Simulation summary

[HSE06 ΔSCF on r2SCAN+rVV10 geometries] bare monoclinic-phase HfO2 (-111) substrate, surface O atom (bonded to N of the adsorbate; 2.2 Å above the adsorbate-free surface's top heavy atom) beside reacted NF3 (split into NO (with O from the slab, with no bond to the surface) and 3 × F (on Hf)), coverage = 0.76/nm2 (remark: its lab check passed, but had no case like this; other products may be lower; less sure, as electrons probably drifted into a level that the hole pulls down): O 1s core-electron binding energy (CEBE) from the adsorbate-free substrate's vacuum level on a scale anchored to one measured line = 542.08 eV, binding energy offset of the oxygen 1s photoemission peak from the substrate's own peak = 6.59 eV
[HSE06 ΔSCF on r2SCAN+rVV10 geometries] α-cristobalite SiO2(101) with 4.9 single silanols per nm², O atom (in Cl3GeH2HfO3; bonded to H and Ge; accepting an H bond from O, donating an H bond to O; one of 2 alike) of the adsorbed product of the step Ge-O-H* + HfCl4 → Ge-O-HfCl3* + HCl (earlier: GeCl4 binds at O-H and loses Cl as HCl, then H2O replaces the grafted group's Cl with OH, releasing HCl (three times)), coverage 0.61 per nm² (remark: its lab check passed, but had no case like this; the product may have lower forms): O 1s core-electron binding energy (CEBE) from the adsorbate-free substrate's vacuum level on a scale anchored to one measured line = 537.88 eV, binding energy offset of the oxygen 1s photoemission peak from the substrate's own peak = -0.07 eV
[r2SCAN ΔSCF] a-Al2O3 between two TaN(001) contacts (4.8 extra O/nm²), O atom (bonded to 3 Al at 1.81 to 1.82 Å; 3.7 Å into the amorphous Al2O3 from the electrode's outer plane) in a stack (remark: atoms' shifts narrowly missed their lab check; one small model of the interface; the stack has a lower, rebuilt form; the oxide's binding energies are probably too high): O 1s binding energy relative to the Fermi level, calibrated to one measured line = 532.47 eV
[PBEsol ΔSCF on r2SCAN+rVV10 geometries] Mo(110), with half a layer of O in threefold hollows (2×1), surface O atom (bonded to 3 Mo, and to Ru of the adsorbate; 0.1 Å above the adsorbate-free surface's top heavy atom) beside reacted (benzene)(1,3-cyclohexadiene)ruthenium (split into C6H8Ru (on Mo and O) and C6H6 (with no bond to the surface)), coverage 0.89 per nm² (remark: its lab check passed, but had no case like this; other products may be lower): O 1s binding energy (referenced to the Fermi level, calibrated to one measured line) = 530.92 eV